Relaxed structures from a DFT study of these cases:
- a regular Si-Si bond with added F near the interface of SiO2 on relaxed Si0.25Ge0.75(001)
- a regular Si-Si bond near the interface of SiO2 on relaxed Si0.25Ge0.75(001)

They can include metastable forms and reference structures, such as a clean host or a free molecule. Learned potentials proposed many of the starting structures, and made any amorphous part.

A periodic cell (FGe70H4O72Si66, charge -3), relaxed in r2SCAN:
213
Lattice="11.2212 0 0 0 11.2212 0 0.0683 0.5976 30.4881" pbc="T T T"
H 2.708 8.412 0.007
O 10.58 5.612 0.102
O 11.1 0.275 0.438
O 5.388 9.305 0.447
O 3.586 11.118 0.391
Ge 6.677 1.18 0.517
F 5.759 5.749 0.543
Ge 1.714 7.379 0.542
Si 3.633 3.716 0.574
Si 7.08 6.665 0.746
Si 0.978 1.461 0.759
Si 9.705 4.503 0.914
Si 10.078 10.313 0.902
Si 2.787 0.414 1.768
Ge 5.563 2.957 1.833
Ge 2.922 5.687 1.841
Si 5.956 8.473 1.754
Ge 0.139 8.616 2.004
Ge 8.341 0.194 2.051
Ge 11.126 3.036 2.088
Ge 8.433 5.732 2.391
Ge 4.321 7.231 3.199
Ge 4.2 1.578 3.328
Ge 1.634 10.047 3.291
Ge 1.441 4.441 3.385
Ge 7.054 9.878 3.392
Ge 9.738 1.621 3.495
Ge 6.964 4.183 3.504
Ge 9.922 7.276 3.497
Ge 0.055 0.14 4.729
Ge 5.57 0.103 4.742
Si 2.834 2.994 4.744
Si 2.961 8.615 4.703
Ge 5.579 5.754 4.755
Si 8.425 2.966 4.937
Ge 0.042 5.781 4.865
Si 8.49 8.618 4.851
Ge 1.444 1.599 6.134
Ge 7.059 7.165 6.145
Ge 1.518 7.251 6.13
Ge 7.007 1.517 6.183
Si 4.185 4.364 6.15
Si 9.835 4.373 6.221
Si 4.227 9.954 6.172
Si 9.872 9.998 6.173
Ge 2.855 5.781 7.538
Ge 5.645 8.593 7.545
Ge 8.479 0.148 7.553
Ge 2.845 0.157 7.552
Ge 0.033 2.987 7.569
Ge 5.591 2.977 7.553
Ge 8.451 5.767 7.595
Ge 0.04 8.606 7.563
Ge 4.204 1.589 9.017
Ge 9.838 1.579 8.99
Ge 7.045 4.343 9.007
Ge 1.462 4.378 8.99
Ge 4.231 7.195 8.975
Ge 9.833 7.205 9.013
Ge 1.456 9.982 9.02
Ge 7.073 9.975 8.988
Si 2.849 3.01 10.4
Si 8.471 2.977 10.39
Ge 5.604 5.756 10.395
Ge 11.227 5.751 10.398
Si 2.87 8.582 10.395
Si 8.44 8.601 10.394
Ge 5.646 11.387 10.403
Ge 11.231 11.386 10.418
Ge 1.45 1.623 11.783
Ge 7.073 1.617 11.803
Si 4.211 4.367 11.788
Si 9.813 4.358 11.765
Ge 1.456 7.171 11.766
Ge 7.036 7.192 11.762
Si 4.235 9.971 11.75
Si 9.806 9.972 11.752
Ge 8.426 5.739 13.141
Ge 11.181 8.556 13.103
Ge 2.92 11.424 13.106
Ge 11.231 3.025 13.212
Ge 5.664 3.084 13.198
Ge 2.824 5.723 13.213
Ge 5.585 8.584 13.191
Ge 8.479 11.379 13.187
Ge 1.406 9.993 14.399
Ge 4.329 1.619 14.592
Ge 9.834 1.62 14.645
Ge 9.831 7.103 14.571
Ge 4.133 7.203 14.642
Ge 7.079 9.94 14.594
Ge 1.451 4.349 14.736
Ge 7.008 4.492 14.734
Si 8.517 8.549 15.935
Si 2.654 8.617 15.908
Ge 0.089 11.367 15.948
Si 8.41 3.023 16.003
Ge 5.767 11.398 16.016
Si 2.896 2.904 16.067
Ge 11.242 5.831 16.138
Ge 5.55 5.931 16.155
Ge 3.768 10.392 17.025
Si 2.044 0.889 17.127
Si 10.324 9.524 17.1
Si 0.831 7.848 17.238
Si 7.226 1.546 17.361
Si 4.264 4.321 17.404
Si 7.051 7.419 17.41
Ge 9.909 4.209 17.48
H 10.909 3.181 18.042
O 8.453 0.958 18.352
O 7.73 6.313 18.398
Si 5.559 2.687 18.512
O 6.503 8.579 18.474
H 3.95 10.031 18.501
O 3.299 5.114 18.551
O 9.924 9.96 18.657
O 1.859 0.84 18.8
O 1.046 7.721 18.903
O 4.374 1.639 18.997
Si 8.888 5.53 19.2
Si 9.045 11.1 19.388
Si 2.937 1.614 19.724
O 0.887 5.244 19.72
Si 2.382 4.65 19.795
O 9.944 6.644 19.771
O 2.283 3.066 19.917
O 6.254 3.172 19.912
Si 0.323 6.744 19.965
Si 6.686 9.176 19.959
O 7.762 10.371 20.082
O 10.01 0.623 20.494
O 8.169 4.868 20.515
O 5.25 9.724 20.522
Si 6.742 4.259 20.97
O 7.141 7.996 21.006
O 5.586 5.39 21.078
O 3.199 0.998 21.189
O 2.973 5.15 21.212
O 4.018 7.515 21.269
O 0.643 7.24 21.477
Si 4.238 5.979 21.723
Si 4.454 8.999 21.736
Si 10.589 11.483 21.962
O 3.153 9.82 22.207
O 10.026 9.996 22.223
O 0.975 11.418 22.207
O 6.939 3.484 22.372
Si 2.585 11.336 22.374
Si 6.931 7.964 22.61
O 5.556 8.79 22.938
O 9.994 1.297 23.049
Si 0.492 6.956 23.053
O 6.847 6.459 23.175
O 10.954 5.553 23.329
O 4.232 5.861 23.34
O 8.169 8.597 23.377
Si 9.648 9.157 23.532
O 3.121 0.634 23.816
O 1.922 6.993 23.788
O 10.793 8.067 23.771
Si 6.629 3.018 23.876
O 5.293 2.12 23.969
O 7.816 2.046 24.377
Si 9.426 1.987 24.391
O 9.978 3.482 24.455
Si 3.191 6.307 24.497
Si 10.136 5.06 24.635
Si 7.114 5.886 24.67
Si 4.159 1.359 24.833
O 6.526 4.375 24.774
O 8.717 5.806 24.823
O 9.534 10.076 24.823
O 2.77 4.997 25.323
O 3.885 7.377 25.486
O 3.339 2.477 25.637
O 9.898 1.207 25.729
O 6.462 6.913 25.751
O 4.816 11.561 25.921
O 10.986 5.368 25.964
Si 10.211 10.87 26.018
O 0.593 10.599 26.058
Si 3.289 3.897 26.384
Si 5.147 7.565 26.49
O 5.243 9.146 26.845
O 4.716 4.307 27.011
Si 4.534 10.572 27.194
O 2.921 10.416 27.291
O 9.588 10.327 27.405
Si 1.431 10.993 27.402
O 1.31 1.371 27.495
Si 10.73 5.121 27.54
O 2.241 3.787 27.581
O 10.93 3.541 27.89
O 9.212 5.566 27.905
O 4.93 6.764 27.877
Si 1.13 2.808 28.201
Si 5.156 5.202 28.306
O 0.609 6.027 28.311
O 6.739 4.929 28.513
O 5.047 11.155 28.624
Si 10.357 9.763 28.721
O 0.67 10.328 28.665
O 10.48 8.162 28.773
Si 8.116 5.529 29.104
Si 0.254 7.08 29.51
O 4.252 4.811 29.551
O 7.836 7.023 29.732
H 7.455 2.303 29.756
O 1.361 2.651 29.76
O 9.532 10.303 29.987
O 8.703 4.538 30.261
Si 5.124 11.348 30.273

A periodic cell (FGe70H4O72Si66, charge -1), relaxed in r2SCAN:
213
Lattice="11.2212 0 0 0 11.2212 0 0.0683 0.5976 30.4881" pbc="T T T"
O 10.547 5.521 0.068
F 7.815 8.102 0.175
O 11.157 0.351 0.406
O 3.512 11.219 0.407
Ge 6.636 1.164 0.528
Ge 1.644 7.4 0.486
Si 6.942 6.733 0.592
O 5.175 9.319 0.624
Si 4.922 4.974 0.656
Si 10.077 10.4 0.8
Si 0.974 1.53 0.865
Si 9.621 4.463 0.887
Si 2.757 0.414 1.839
Ge 2.923 5.792 1.836
Si 5.753 8.356 1.838
Ge 5.64 3.003 1.886
Ge 0.071 8.65 1.938
Ge 8.311 0.161 2.032
Ge 11.033 3.056 2.15
Ge 8.299 5.779 2.264
Ge 4.187 1.645 3.328
Ge 1.45 4.437 3.336
Ge 4.192 7.262 3.342
Ge 1.551 10.038 3.303
Ge 9.843 7.27 3.404
Ge 6.989 9.829 3.355
Ge 9.666 1.597 3.515
Ge 6.995 4.24 3.544
Ge 5.578 0.126 4.71
Ge 11.23 0.15 4.741
Si 2.815 3.024 4.755
Ge 0.018 5.812 4.781
Ge 5.541 5.763 4.783
Si 2.851 8.644 4.778
Si 8.458 8.621 4.815
Si 8.406 2.981 4.968
Ge 1.419 1.608 6.127
Ge 7.042 7.18 6.137
Ge 6.978 1.531 6.196
Si 4.163 4.379 6.178
Si 9.844 4.399 6.195
Ge 1.433 7.245 6.155
Si 4.207 9.997 6.157
Si 9.834 9.988 6.17
Ge 5.614 8.61 7.534
Ge 2.825 0.173 7.55
Ge 5.569 2.984 7.568
Ge 11.234 2.998 7.563
Ge 2.805 5.791 7.566
Ge 8.438 5.778 7.575
Ge 11.216 8.613 7.581
Ge 8.446 11.368 7.572
Ge 4.186 1.593 9.017
Ge 9.828 1.588 8.992
Ge 1.423 4.373 9.004
Ge 7.037 4.35 8.993
Ge 4.211 7.212 8.978
Ge 9.804 7.208 9.015
Ge 1.436 9.988 9.007
Ge 7.037 9.97 8.993
Si 2.828 3.01 10.405
Si 8.457 2.981 10.385
Ge 5.596 5.768 10.382
Ge 11.199 5.751 10.405
Si 2.844 8.598 10.395
Si 8.413 8.605 10.398
Ge 5.623 11.388 10.405
Ge 11.23 11.39 10.419
Si 9.793 9.973 11.744
Ge 1.451 1.622 11.802
Ge 7.071 1.608 11.792
Si 9.809 4.337 11.783
Si 4.201 4.379 11.772
Ge 1.44 7.166 11.76
Ge 7.014 7.194 11.774
Si 4.227 9.972 11.762
Ge 8.411 5.734 13.144
Ge 11.171 8.555 13.09
Ge 11.232 3.017 13.223
Ge 5.646 3.064 13.165
Ge 2.817 5.726 13.21
Ge 5.575 8.581 13.195
Ge 2.896 11.397 13.156
Ge 8.473 11.376 13.19
Ge 1.384 9.966 14.424
Ge 4.333 1.614 14.585
Ge 9.837 1.607 14.641
Ge 9.829 7.094 14.552
Ge 4.135 7.192 14.644
Ge 7.078 9.925 14.583
Ge 1.443 4.346 14.734
Ge 6.992 4.469 14.685
Si 8.505 8.531 15.931
Si 2.659 8.602 15.921
Si 8.423 3.029 15.989
Ge 0.08 11.354 15.965
Ge 5.754 11.371 16.004
Si 2.88 2.878 16.058
Ge 11.236 5.824 16.136
Ge 5.566 5.928 16.154
Ge 3.768 10.373 17.039
Si 2.04 0.864 17.141
Si 10.309 9.509 17.108
Si 7.224 1.551 17.34
Si 0.834 7.836 17.258
Si 4.275 4.297 17.391
Si 7.067 7.397 17.439
Ge 9.898 4.216 17.492
H 10.918 3.172 17.973
O 8.442 0.905 18.277
O 7.749 6.294 18.416
Si 5.563 2.665 18.546
O 3.322 5.077 18.527
O 6.503 8.567 18.466
H 3.968 10.014 18.508
O 9.886 9.922 18.653
O 1.871 0.807 18.806
O 1.034 7.707 18.908
O 4.38 1.609 18.988
Si 8.893 5.51 19.244
Si 9.025 11.087 19.373
Si 2.947 1.584 19.738
O 0.911 5.219 19.662
Si 2.401 4.624 19.783
O 9.964 6.609 19.798
O 2.297 3.041 19.881
O 6.248 3.174 19.925
Si 0.347 6.706 19.979
Si 6.673 9.176 19.961
O 7.716 10.405 20.05
O 10.008 0.614 20.446
O 8.171 4.831 20.537
O 5.229 9.697 20.512
Si 6.721 4.266 20.998
O 5.596 5.428 21.032
O 7.182 8.023 20.998
O 3.215 0.988 21.2
O 2.997 5.126 21.187
O 3.99 7.509 21.281
O 0.714 7.158 21.48
Si 4.246 5.975 21.719
Si 4.446 8.986 21.751
Si 10.589 11.452 21.923
O 10.098 9.925 22.116
O 3.151 9.82 22.218
O 0.976 11.453 22.198
O 6.833 3.497 22.4
Si 2.587 11.338 22.397
Si 6.979 7.991 22.609
O 5.572 8.768 22.926
O 9.905 1.217 22.997
O 6.961 6.465 23.13
Si 0.561 6.897 23.066
O 4.267 5.817 23.327
O 11.1 5.469 23.379
O 8.186 8.693 23.378
Si 9.716 9.142 23.468
O 10.786 7.981 23.706
O 3.14 0.63 23.828
O 1.988 7.009 23.801
Si 6.585 3.059 23.931
O 5.199 2.26 24.112
Si 9.34 1.949 24.321
O 7.728 1.992 24.336
O 9.851 3.457 24.276
Si 3.251 6.292 24.503
Si 10.189 4.975 24.624
Si 7.244 5.934 24.644
O 9.777 10.113 24.716
O 6.635 4.434 24.805
O 8.846 5.858 24.809
Si 4.099 1.379 24.909
O 2.8 4.997 25.34
O 3.987 7.363 25.454
O 9.837 1.239 25.687
O 3.16 2.418 25.704
O 6.599 7.029 25.656
O 11.021 5.061 25.994
Si 10.288 10.933 25.971
O 4.795 11.59 25.987
O 0.682 10.859 26.1
Si 3.218 3.864 26.411
Si 5.264 7.578 26.433
O 5.272 9.145 26.867
O 4.668 4.163 27.033
Si 4.55 10.561 27.244
O 9.634 10.266 27.287
O 2.943 10.392 27.351
Si 1.479 11.024 27.51
O 2.213 3.852 27.649
Si 10.75 5.018 27.586
O 5.132 6.654 27.745
O 1.434 1.361 27.896
O 9.224 5.448 27.895
O 10.986 3.506 28.158
Si 5.305 5.097 28.191
O 0.55 6.097 28.247
O 6.83 4.549 28.265
Si 1.23 2.859 28.442
O 0.676 10.182 28.628
Si 10.32 9.76 28.667
O 5.044 11.107 28.703
O 10.315 8.167 28.884
Si 8.072 5.258 29.022
Si 0.148 7.071 29.493
O 4.585 4.979 29.628
O 7.473 6.626 29.608
H 7.388 2.248 29.744
O 9.561 10.542 29.838
O 1.581 2.887 30.006
O 8.709 4.364 30.237
Si 5.048 11.329 30.347
H 2.7 9.025 30.422

A periodic cell (FGe70H4O72Si66, charge -1), relaxed in r2SCAN:
213
Lattice="11.2212 0 0 0 11.2212 0 0.0683 0.5976 30.4881" pbc="T T T"
H 2.644 8.486 0.002
O 10.546 5.613 0.136
O 11.096 0.256 0.467
Ge 6.699 1.147 0.533
Ge 1.668 7.437 0.531
O 5.404 9.288 0.469
O 3.59 11.107 0.456
Si 4.356 4.386 0.71
Si 6.536 6.264 0.696
Si 0.943 1.455 0.783
F 3.146 3.225 0.757
Si 9.616 4.516 0.904
Si 10.049 10.306 0.9
Si 5.943 8.322 1.694
Si 2.762 0.392 1.81
Ge 2.911 5.869 1.93
Ge 5.742 2.915 1.972
Ge 0.088 8.611 2.02
Ge 8.329 0.154 2.083
Ge 11.07 3.053 2.084
Ge 8.256 5.79 2.29
Ge 4.2 1.586 3.338
Ge 1.447 4.432 3.344
Ge 4.337 7.286 3.3
Ge 1.594 10.026 3.319
Ge 9.842 7.23 3.449
Ge 7.014 9.799 3.354
Ge 9.729 1.605 3.503
Ge 7.048 4.208 3.6
Ge 0.041 0.134 4.745
Si 2.833 3.005 4.742
Ge 5.569 11.287 4.722
Ge 5.568 5.733 4.796
Ge 0.013 5.76 4.811
Si 2.924 8.618 4.755
Si 8.473 8.603 4.837
Si 8.45 2.931 4.994
Ge 1.443 1.595 6.131
Ge 1.47 7.216 6.125
Ge 6.996 1.48 6.192
Si 4.174 4.353 6.177
Si 9.853 4.366 6.234
Ge 7.059 7.156 6.155
Si 4.222 9.959 6.188
Si 9.856 9.977 6.173
Ge 2.839 0.155 7.557
Ge 0.034 2.97 7.582
Ge 5.591 2.955 7.556
Ge 2.82 5.766 7.566
Ge 8.45 5.757 7.596
Ge 0.031 8.592 7.562
Ge 5.631 8.578 7.556
Ge 8.463 11.34 7.585
Ge 4.204 1.575 9.017
Ge 9.841 1.567 9.003
Ge 7.043 4.326 8.998
Ge 1.44 4.355 9.012
Ge 4.219 7.185 8.988
Ge 9.831 7.194 9.009
Ge 7.053 9.945 9.005
Ge 1.449 9.97 9.009
Si 2.845 2.993 10.407
Si 8.468 2.965 10.39
Ge 5.604 5.744 10.389
Ge 11.212 5.736 10.407
Si 2.854 8.581 10.398
Si 8.434 8.584 10.401
Ge 5.636 11.371 10.407
Ge 11.241 11.368 10.425
Ge 1.461 1.608 11.802
Ge 7.08 1.594 11.794
Si 9.817 4.326 11.785
Si 4.209 4.362 11.78
Ge 1.447 7.152 11.761
Ge 7.027 7.176 11.773
Si 4.236 9.959 11.762
Si 9.803 9.957 11.751
Ge 11.18 8.54 13.093
Ge 5.654 3.048 13.168
Ge 11.241 3.006 13.222
Ge 2.82 5.714 13.21
Ge 8.419 5.722 13.15
Ge 5.586 8.569 13.191
Ge 2.905 11.385 13.157
Ge 8.48 11.364 13.191
Ge 1.387 9.959 14.422
Ge 4.338 1.605 14.588
Ge 9.839 1.601 14.639
Ge 9.834 7.087 14.555
Ge 4.135 7.187 14.635
Ge 7.081 9.918 14.583
Ge 1.445 4.339 14.735
Ge 6.993 4.458 14.688
Si 8.511 8.529 15.932
Si 2.661 8.597 15.918
Si 8.425 3.019 15.991
Ge 0.082 11.349 15.96
Ge 5.755 11.361 16.006
Si 2.884 2.874 16.058
Ge 11.238 5.817 16.139
Ge 5.557 5.922 16.144
Ge 3.764 10.37 17.037
Si 2.038 0.861 17.134
Si 10.309 9.514 17.116
Si 7.214 1.548 17.342
Si 0.834 7.837 17.253
Si 4.263 4.305 17.397
Si 7.055 7.394 17.416
Ge 9.894 4.215 17.493
H 10.909 3.173 17.99
O 8.418 0.905 18.297
O 7.726 6.288 18.397
O 6.484 8.568 18.436
Si 5.556 2.674 18.544
O 3.291 5.083 18.52
H 3.958 10.014 18.508
O 9.897 9.943 18.66
O 1.862 0.807 18.798
O 1.034 7.716 18.904
O 4.364 1.626 18.988
Si 8.877 5.522 19.228
Si 9.011 11.086 19.387
Si 2.928 1.597 19.729
O 0.881 5.236 19.672
Si 2.369 4.632 19.776
O 9.941 6.637 19.763
O 2.263 3.049 19.866
O 6.266 3.16 19.92
Si 6.648 9.162 19.936
Si 0.321 6.729 19.971
O 7.71 10.373 20.05
O 9.969 0.625 20.476
O 8.157 4.858 20.529
O 5.206 9.694 20.483
Si 6.723 4.26 20.993
O 5.56 5.386 21.039
O 7.128 7.986 20.963
O 3.2 1.005 21.192
O 2.963 5.129 21.183
O 3.981 7.501 21.268
O 0.656 7.208 21.471
Si 4.219 5.965 21.717
Si 4.424 8.987 21.726
Si 10.57 11.491 21.952
O 3.132 9.825 22.191
O 10.041 9.99 22.195
O 0.962 11.453 22.178
O 6.89 3.492 22.391
Si 2.57 11.343 22.378
Si 6.931 7.963 22.575
O 5.55 8.781 22.901
O 9.953 1.293 23.033
O 6.873 6.447 23.114
Si 0.513 6.945 23.057
O 11.023 5.524 23.348
O 4.219 5.821 23.327
O 8.163 8.619 23.329
Si 9.651 9.152 23.507
O 10.779 8.043 23.738
O 3.115 0.636 23.812
O 1.949 7.033 23.772
Si 6.605 3.05 23.914
O 5.254 2.182 24.03
Si 9.401 1.986 24.387
O 7.791 2.063 24.382
O 9.973 3.474 24.445
Si 3.205 6.33 24.492
Si 10.168 5.045 24.639
Si 7.163 5.923 24.628
O 6.551 4.426 24.786
O 8.764 5.83 24.777
O 9.559 10.062 24.803
Si 4.105 1.397 24.857
O 2.748 5.063 25.363
O 3.943 7.418 25.423
O 3.219 2.505 25.605
O 9.871 1.198 25.718
O 6.536 7.02 25.651
O 10.995 5.336 25.984
Si 10.204 10.866 26.011
O 4.756 11.622 25.968
O 0.59 10.629 26.077
Si 3.229 3.91 26.385
Si 5.212 7.621 26.413
O 5.244 9.19 26.831
O 4.681 4.248 26.99
Si 4.512 10.596 27.219
O 2.903 10.415 27.341
O 9.566 10.31 27.389
Si 1.413 11 27.436
O 1.299 1.377 27.568
O 2.223 3.809 27.619
Si 10.737 5.131 27.565
O 5.054 6.741 27.754
O 9.236 5.623 27.931
O 10.924 3.559 27.959
Si 5.271 5.184 28.174
Si 1.126 2.823 28.257
O 6.827 4.754 28.288
O 0.606 6.058 28.334
Si 10.315 9.767 28.722
O 0.635 10.309 28.677
O 5.03 11.159 28.661
O 10.412 8.166 28.831
Si 8.076 5.444 29.053
Si 0.201 7.084 29.533
O 4.507 4.966 29.554
O 7.516 6.816 29.731
H 7.475 2.297 29.788
O 1.375 2.671 29.818
O 9.495 10.341 29.979
O 8.703 4.477 30.218
Si 5.116 11.327 30.307

A periodic cell (FGe70H4O72Si66, net moment 1 μB), relaxed in r2SCAN:
213
Lattice="11.2212 0 0 0 11.2212 0 0.0683 0.5976 30.4881" pbc="T T T"
O 10.505 5.564 0.06
O 11.22 0.353 0.399
O 3.576 11.126 0.441
Ge 6.673 1.123 0.48
Ge 1.621 7.405 0.458
F 8.433 8.156 0.504
O 5.288 9.238 0.462
Si 4.547 4.671 0.717
Si 7.396 6.944 0.753
Si 10.115 10.421 0.76
Si 1.049 1.519 0.851
Si 9.67 4.461 0.917
Si 2.799 0.372 1.843
Si 5.783 8.337 1.751
Ge 5.657 2.902 1.88
Ge 2.781 5.782 1.882
Ge 0.087 8.665 1.925
Ge 8.344 0.152 2.003
Ge 11.075 3.021 2.131
Ge 8.439 5.713 2.411
Ge 4.22 7.223 3.267
Ge 7.023 9.805 3.316
Ge 1.569 10.029 3.301
Ge 4.199 1.591 3.353
Ge 1.409 4.396 3.404
Ge 9.683 1.584 3.499
Ge 6.97 4.213 3.531
Ge 9.934 7.288 3.473
Ge 0.023 0.139 4.737
Si 2.89 8.623 4.739
Ge 5.609 11.302 4.712
Si 2.834 2.996 4.766
Ge 5.544 5.753 4.767
Si 8.476 8.612 4.817
Si 8.406 2.956 4.948
Ge 0.043 5.801 4.856
Ge 1.428 1.587 6.133
Ge 7.053 7.165 6.129
Ge 7.004 1.501 6.194
Si 4.176 4.364 6.176
Si 9.829 4.377 6.205
Ge 1.494 7.234 6.167
Si 4.223 9.965 6.151
Si 9.85 9.981 6.169
Ge 2.839 0.148 7.543
Ge 5.627 8.588 7.535
Ge 0.016 2.981 7.563
Ge 5.588 2.962 7.557
Ge 2.836 5.773 7.584
Ge 8.437 5.762 7.58
Ge 0.021 8.601 7.569
Ge 8.468 11.353 7.581
Ge 4.197 1.576 9.007
Ge 9.842 1.574 9
Ge 7.041 4.333 8.995
Ge 1.429 4.359 9
Ge 4.233 7.195 8.992
Ge 9.82 7.195 9.002
Ge 1.448 9.974 9.008
Ge 7.048 9.955 8.99
Si 2.836 2.993 10.396
Si 8.466 2.968 10.385
Ge 11.208 5.739 10.401
Ge 5.61 5.751 10.392
Si 2.854 8.584 10.395
Si 8.428 8.59 10.39
Ge 0.023 11.376 10.423
Ge 5.633 11.375 10.399
Si 9.802 9.959 11.742
Ge 1.461 1.611 11.802
Ge 7.078 1.597 11.789
Si 9.817 4.327 11.779
Si 4.205 4.364 11.77
Ge 1.446 7.154 11.758
Ge 7.031 7.183 11.773
Si 4.235 9.962 11.758
Ge 8.423 5.724 13.144
Ge 11.177 8.542 13.089
Ge 11.239 3.007 13.219
Ge 5.651 3.052 13.161
Ge 2.82 5.713 13.206
Ge 5.585 8.571 13.189
Ge 2.904 11.386 13.153
Ge 8.48 11.364 13.184
Ge 1.388 9.957 14.419
Ge 4.337 1.605 14.58
Ge 9.841 1.598 14.636
Ge 9.834 7.084 14.555
Ge 4.138 7.184 14.635
Ge 7.082 9.919 14.579
Ge 1.444 4.339 14.731
Ge 6.996 4.462 14.679
Si 8.506 8.524 15.928
Si 2.663 8.593 15.916
Si 2.881 2.87 16.049
Si 8.426 3.023 15.981
Ge 0.083 11.345 15.958
Ge 5.754 11.365 15.997
Ge 11.241 5.815 16.139
Ge 5.567 5.921 16.144
Ge 3.77 10.366 17.033
Si 2.041 0.857 17.133
Si 10.311 9.501 17.104
Si 7.218 1.55 17.33
Si 0.84 7.83 17.26
Si 4.271 4.295 17.381
Si 7.062 7.392 17.435
Ge 9.902 4.206 17.489
H 10.92 3.16 17.968
O 8.434 0.892 18.254
O 7.746 6.28 18.398
Si 5.558 2.666 18.54
O 3.316 5.084 18.507
O 6.497 8.554 18.469
H 3.973 10.007 18.501
O 9.883 9.916 18.644
O 1.87 0.804 18.795
O 1.037 7.708 18.911
O 4.38 1.604 18.983
Si 8.892 5.507 19.232
Si 9.017 11.082 19.357
Si 2.943 1.587 19.727
O 0.908 5.22 19.655
Si 2.4 4.629 19.767
O 9.959 6.613 19.776
O 2.296 3.046 19.854
O 6.234 3.191 19.916
Si 0.34 6.705 19.976
Si 6.663 9.174 19.961
O 7.709 10.401 20.037
O 9.997 0.624 20.419
O 8.169 4.837 20.528
O 5.218 9.703 20.505
Si 6.717 4.281 20.987
O 5.599 5.449 21.035
O 7.165 8.028 21.012
O 3.199 1.001 21.194
O 3.001 5.128 21.17
O 3.975 7.521 21.279
O 0.687 7.143 21.487
Si 4.239 5.987 21.71
Si 4.428 9 21.745
Si 10.568 11.464 21.899
O 10.065 9.939 22.088
O 3.133 9.834 22.21
O 0.953 11.458 22.186
O 6.838 3.517 22.39
Si 2.563 11.349 22.385
Si 6.952 8.01 22.622
O 5.547 8.792 22.93
O 9.883 1.238 22.966
Si 0.535 6.914 23.076
O 6.916 6.494 23.169
O 4.247 5.832 23.321
O 11.078 5.495 23.435
O 8.164 8.709 23.389
Si 9.693 9.166 23.447
O 10.768 8.013 23.701
O 3.107 0.649 23.819
O 1.966 7.029 23.803
Si 6.568 3.063 23.909
O 5.164 2.289 24.067
O 9.763 3.491 24.222
O 7.688 1.973 24.317
Si 9.302 1.967 24.282
Si 3.223 6.294 24.492
Si 10.129 4.984 24.639
Si 7.203 5.937 24.669
O 9.764 10.161 24.677
O 6.62 4.425 24.809
O 8.806 5.892 24.843
Si 4.092 1.391 24.876
O 2.768 4.982 25.307
O 3.944 7.344 25.48
O 9.832 1.286 25.656
O 3.181 2.411 25.733
O 6.545 6.984 25.728
Si 10.287 10.979 25.925
O 4.825 11.597 25.927
O 10.913 4.991 26.043
O 0.68 10.905 26.052
Si 3.195 3.875 26.396
Si 5.21 7.58 26.46
O 5.251 9.156 26.851
O 4.636 4.226 27.038
O 9.644 10.299 27.243
Si 4.555 10.59 27.187
O 2.948 10.461 27.303
Si 1.475 11.063 27.46
O 2.164 3.872 27.617
Si 10.672 5.021 27.632
O 5.037 6.72 27.824
O 1.372 1.387 27.889
O 9.152 5.479 27.989
Si 5.184 5.157 28.237
O 0.489 6.124 28.229
O 10.952 3.541 28.267
Si 1.211 2.884 28.447
O 6.718 4.698 28.462
Si 10.34 9.806 28.616
O 0.705 10.174 28.57
O 5.054 11.145 28.647
O 10.291 8.215 28.876
Si 8.019 5.357 29.144
Si 0.112 7.103 29.47
O 4.349 4.943 29.612
H 7.41 2.263 29.712
O 7.501 6.774 29.78
O 9.606 10.636 29.773
O 1.652 2.886 29.997
O 8.641 4.43 30.337
Si 5.087 11.297 30.287
H 2.745 8.976 30.427
